First-principles data

Task: estimate the r²SCAN result for Sc4RhAgGa2 [R-3m, rhombohedral].
Answer: C11 164 GPa, C12 75.3 GPa, C13 58.9 GPa, C33 186 GPa, C44 27.2 GPa and C14 -16.3 GPa

Task: estimate the r²SCAN result for Ca4Y3ScSe8 [R-3m, rhombohedral].
Answer: average Bader volume per Ca atom 13.7 Å3, average Bader volume per Y atom 16.0 Å3, average Bader volume per Sc atom 12.6 Å3 and average Bader volume per Se atom 34.2 Å3

Task: estimate the r²SCAN result for Fe2Pt [C2/m, monoclinic].
Answer: Pt local moment 0.40 μB

Task: estimate the r2SCAN+rVV10 result for Pr3OsI3 [P21/m, monoclinic].
Answer: average net Bader charge per Pr atom 1.46 e, average net Bader charge per Os atom -2.20 e and average net Bader charge per I atom -0.73 e